Computed values

Task: estimate the HSE result for strontium nickelate(10-10) in P63mc (d_slab = 18.5 Å).
Answer: average nearest-neighbor distance ⟨d_NN⟩ 1.991 Å, slab thickness between the outermost nuclei 16.89 Å and shortest interatomic distance 1.839 Å

Q: What does GGA-PBEsol give for a neutral Pd vacancy (site 3 of 3) in Pd5CuIn2 in Pbam (32-atom cell, from the pure elements)?
A: The formation energy is 1.45 eV.

Task: estimate the r²SCAN result for Rb2PdSSe(100) in Imm2 (d_slab = 7.4 Å).
Answer: E_vac − E_VBM 2.84 eV

Q: What does r²SCAN give for a tin atom occupying an indium lattice site (Sn_In) (next to 1 In and 3 S) in In3GaTeS3 in Pm (doped with 8.33% tin)?
A: The unit-cell edge length a is 4.579 Å, the b is 4.017 Å, the cell length c is 10.96 Å, the mean dopant-site bond length (CN = 4) is 2.611 Å and the lattice volume change on a per-atom basis is -3.679 %.